First-principles data

Hf1 Nb2 Si4 W1 (Pmmm, No. 47), pressure: 20 GPa
functional: r2SCAN meta-GGA
electronic density of states near the Fermi level (within about 0.2 eV): 0.444 states/eV per atom

TaNbRu2 (P4/mmm), -1.5% biaxial strain in the (100) plane
functional: PET-OMat-S (machine-learned potential)
V/N: 16 Å³ per atom

Al1 Ga1 In2 N4 (Cm, No. 8)
functional: GGA-PBEsol
distance from nitrogen to the closest atom in its first coordination shell: 1.872 Å
maximum first-shell N–neighbour separation r<sub>max</sub>: 2.178 Å

HfTi2Nb2N5 (R3m), -3% uniaxial strain along [11-20]
functional: r2SCAN meta-GGA
unit cell dimension c: 38.47 Å
theoretical density: 8.553 g/cm^3
average nearest-neighbour interatomic distance: 2.156 Å
distance from nitrogen to the closest atom in its first coordination shell: 2.104 Å
maximum first-shell N–neighbour separation r<sub>max</sub>: 2.233 Å
average strain perpendicular to the loading direction: 0.874 %

Si4 Ta1 Ti2 V1 (Pmm2, No. 25)
functional: DFT-LDA
calculated bandgap energy: 0.0 eV

Cu2ZnO4 (I41/a), -0.5% biaxial strain in the (110) plane
functional: PET-OMAD-S (machine-learned potential)
E(ε) − E(0): 0.307 meV atom⁻¹
mean in-plane stress σ<sub>∥</sub> (positive = tensile): -0.898 GPa

As1 P1 Ta2 (Imm2, No. 44), +4.5% uniaxial deformation along [010], cell otherwise fixed
functional: r2SCAN meta-GGA
calculated bandgap energy: 0.0 eV

Ge5 Si11 (Pm, No. 6), -1% isotropic strain within the (010) plane
functional: r2SCAN0
calculated lowest direct bandgap: 1.499 eV

CuAu-ordered AlGaAs2 (P-4m2), -3% biaxial strain in the (110) plane
functional: GFN1-xTB (tight binding)
E(ε) − E(0): 11.59 meV atom⁻¹
mean in-plane stress σ<sub>∥</sub> (positive = tensile): -2.845 GPa

Co1 Fe3 Ni7 Pd1 (Pmm2, No. 25)
functional: PET-OMat-S (machine-learned potential)
remark: without LO-TO splitting
highest Γ-point phonon frequency: 274 cm⁻¹

Ag5Pb2O6 (P-31m), -1.5% biaxial strain in the (11-20) plane
functional: GGA-PBE
out-of-plane strain ε<sub>⊥</sub> for the (11-20) orientation: 1.940 %

Al1 Sb1 (Pa-3, No. 205)
functional: LAK
CBM effective mass: 0.05 m_e
measured: Al1 Sb1 (zincblende, F-43m): electron mass = 0.39 m_e

Y2CdP2Br2 (R3m)
functional: HSE06@PBE
calculated lowest direct bandgap: 1.212 eV

C5 Si1 (P3m1, No. 156), (0001) plane strained biaxially by +1.5%, remaining dimensions unchanged
functional: PBE0
calculated bandgap energy: 3.1 eV

Hf1 O4 V1 (P-42<sub>1</sub>m, No. 113), +2% isotropic strain within the (001) plane
functional: MACE-MPA-0 (machine-learned potential)
V/N: 12 Å³ per atom

Ba1 Ca1 Fe2 O6 (P4/mmm, No. 123), opposite spins on successive (001) layers
functional: RPBE
total magnetic moment per atom: 0.0 μ_B/atom